{"compound": "boron monophosphide", "space_group": "F-43m, #216", "system": "in the unit cell of BAs", "method": "MACE-MPA-0 (machine-learned potential)", "bulk modulus [GPa]": 94, "expt.": "unstrained BP (diamond-like, F-43m): bulk modulus 174 GPa"}
{"compound": "RuNiAl2", "space_group": "P4/mmm, #123", "system": "+3% biaxial (001) strain at constant perpendicular cell length", "method": "DFT (PBEsol)", "density of states within about 0.2 eV of the Fermi level [states/eV per atom]": 0.348, "mean Fermi velocity [10⁵ m/s]": 5.326, "energy relative to the unstrained cell [meV/atom]": 28.34, "mean in-plane stress, positive in tension [GPa]": 11.38}
{"compound": "cubic perovskite barium metagermanate", "space_group": "Pm-3m, #221", "system": "optimized from Pm-3m input geometry", "method": "HSE06 hybrid DFT", "calculated band gap [eV]": 0.86}
{"compound": "Pb4SSe2Te", "space_group": "C2/m, #12", "method": "PET-OMAD-S (machine-learned potential)", "volume [Å³ per atom]": 28.9}